First-principles data

clean (111) surface of copper, one impact of a neutral 50 eV Ar atom, target at 0 K, bombarded at normal incidence, line of incidence 1.39 and 1.43 Å from two Cu atoms in the top surface plane, depth zero at the highest host atom, negative on the vacuum side by r²SCAN molecular dynamics (remark: one trajectory, not a mean) → instantaneous slab kinetic energy (t = 29.2 fs) 15.55 eV, instantaneous slab kinetic energy (t = 38.8 fs) 26.44 eV, instantaneous slab kinetic energy (t = 70.4 fs) 28.28 eV, instantaneous slab kinetic energy (t = 108.5 fs) 15.67 eV, instantaneous slab kinetic energy (t = 126.2 fs) 11.82 eV, instantaneous slab kinetic energy (t = 160.7 fs) 11.77 eV
B diffusion along the coherent interface of W(001) with TiN(001), 1:1 coincidence cell, rotation angle 0°, TiN strained by 5.9% and 5.9% by r2SCAN meta-GGA (remark: this method missed its lab check; an idealized interface) → B_i migration barrier, [010] direction 2.39 eV, B_i migration barrier, [-100] direction 2.39 eV
β-Si3N4 (0001) facet functionalized with NH2 at 6.0/nm² and NH at 6.0/nm², C atom (in C4H13N2Si; bonded to 3 H and N; one of 4 alike) of the adsorbed product of the step N-H* + SiH(NMe2)3 → N-SiH(NMe2)2* + HNMe2, at a coverage of 0.67/nm² by r²SCAN ΔSCF on r²SCAN+rVV10 geometries (remark: not checked against measurements; the product may have lower forms) → C 1s XPS binding energy shift due to initial-state effects, relative to C attached to 3 H and N in 3DMAS vapor -0.18 eV
ferromagnetic Ni(111) with one Ni atom at a depth of 4.0 Å replaced by Pd by r²SCAN+rVV10 on rescaled rev-vdW-DF2 geometries (remark: the same calculation in rev-vdW-DF2 missed its lab check on pure metals) → Pd_Ni defect formation energy (μ_Pd from solid Pd, μ_Ni from ferromagnetic bulk Ni) 0.27 eV
reconstructed NH2-bearing α-cristobalite SiO2(101) with F in place of 1.2 NH2 per nm², periodic surface cell, 1.63 nm² in area by r²SCAN+rVV10 (remark: the surface is metastable, as it has a lower form) → mean Bader charge before modification of surface Si bonded to 1 F of the added atoms 3.33 e, mean net atomic charge (Bader) after modification, surface Si with 1 added F neighbours 3.37 e, starting mean length of the surviving Si–O back bonds at surface Si to which 1 added F will be bonded 1.622 Å, mean interatomic distance along intact Si–O back bonds in the modified surface, for surface Si binding 1 added F 1.607 Å
the reaction Ir(cod)(Cp)* → Ir(Cp)* + cod* on Ir(211) precovered with 1.6 (Cp) per nm², 1.82 nm² cell, cod: 1,5-cyclooctadiene by harmonic transition-state theory on RPBE//rev-vdW-DF2 (remark: the barrier may be far too high, as the path may not begin at the reactant's lowest pose; the path may rise further; any barrier to entering the layer is left out; only an estimate, as no saddle converged; may be too fast, as any rise to the separated fragments isn't counted) → decadic logarithm of the reactive sticking coefficient at 300 °C in the absence of blocking by the layer -22.6
CoCl adsorbed on Al/Co-terminated CoAl(110) precovered with 14.3 Al per nm², 0.91 nm² cell by RPBE//rev-vdW-DF2 (remark: the same calculation in rev-vdW-DF2 missed its lab check on clean surfaces; the surface itself rearranges; an adsorbed state may be short-lived; the program warned about an electronic state) → adsorption energy penalty vs. the clean surface (positive = weaker binding) -0.39 eV
cubic diamond (carbon), substitutional germanium atom complexed with interstitial carbon, charge +1, spin 1/2, about C1 symmetry, nucleus: C with 3 C at 1.52 Å and 1 Ge at 1.81 Å, 4.12 Å from the atom with the most spin by r²SCAN on HSE06 geometries → atomic spin population (Voronoi partitioning) 0.021 electrons
Al(dmap)(CH3)2 adsorbed on Al/Ni-terminated NiAl(110) precovered with 2.4 dmap per nm², 1.64 nm² cell, dmap: 1-dimethylamino-2-propoxide by r²SCAN+rVV10//rev-vdW-DF2 (remark: the same calculation in rev-vdW-DF2 missed its lab check on clean surfaces; the layer has a lower arrangement that the search missed) → E_ads (negative if bound) -0.57 eV
m-hafnium dioxide, hafnium-site tungsten complexed with hydrogen at an interstitial site, spin state with total moment 1 μB for defect charge -2 and 0 μB for defect charge -3 by r2SCAN meta-GGA (remark: this method missed its lab check) → (2−/3−) charge transition level above the VBM 4.37 eV, (2−/3−) charge transition level below the CBM 0.21 eV
AlN (10-10) facet with one Al–NH2 bond per top Al and one N–H bond per top N, reaction N-H* + ZrCl4 → N-ZrCl3* + HCl (first ligand exchange), simulation box cross-sectional area: 0.93 nm2 by r²SCAN+rVV10 → vacuum-aligned highest occupied eigenvalue of the initial slab -5.28 eV, lowest unoccupied energy level of the starting slab with respect to vacuum -1.14 eV
dimethylaminosilane on a bare TiC(100) slab, adsorbed as the whole molecule, 0.82 per square nanometre by rev-vdW-DF2 (remark: the same calculation in r2SCAN+rVV10 missed its lab check; at best metastable, as a reacted form is lower in r2SCAN+rVV10) → adsorption energy E_ads (negative = exothermic) -1.50 eV
ordered Hf0.5Zr0.5O2 (space group P-1), hafnium-site cobalt, chemically ordered alloy by r²SCAN with HSE06 band edges (remark: this method missed its lab check on levels) → zero-phonon transition energy for electron capture by the q = -1 defect 3.01 eV, Franck–Condon relaxation energy on electron trapping by the -1 charge state 0.83 eV, mean phonon energy E_ph for capture of an electron by the -1 charge state 70 meV, HR factor S, lower limit (e⁻ capture, charge state -1) 11.8, classical activation energy for non-radiative electron capture by a centre of charge -1 1.43 eV, spectral width of the emission at T = 300 K (e⁻ capture, initial q = -1) 0.61 eV
Pd in place of one Si atom in the top plane of the Co/Si-terminated CoSi(100) surface by BEEF-vdW on rescaled rev-vdW-DF2 geometries (remark: the same calculation in rev-vdW-DF2 missed its lab check on pure metals) → segregation energy E_seg with respect to the same type of site at a depth of 4.4 Å (negative if this site is favoured) -0.91 eV
PtSe2-supported PtSSe layer (Se-Pt-S bottom to top) under the AbC AbC → AbC BcA sliding transition, site order bottom to top, uppercase = anion, coherently strained layers by r²SCAN+rVV10 (remark: not checked against measurements) → lattice constant 3.646 Å, in-plane biaxial strain of the PtSe2 layer -1.12 %, biaxial strain, PtSSe layer with Se-Pt-S ordering from the bottom 1.09 %, lone-PtSSe-layer potential step magnitude on this lattice 0.736 V, change in the potential step ΔV = V(vacuum above) − V(vacuum below) -7.8 mV, switchable out-of-plane polarization P_2D (half the absolute change in dipole per area) 0.035 pC/m
the gas-phase protolysis TaH(CH3)3Cl + H2 → TaH2(CH3)3 + HCl by CCSD(T)//ωB97X-D3(BJ) (remark: the same calculation in ωB97M-V missed its lab check on transition metals' reaction enthalpies) → enthalpy change of the reaction at 298 K 171.7 kJ/mol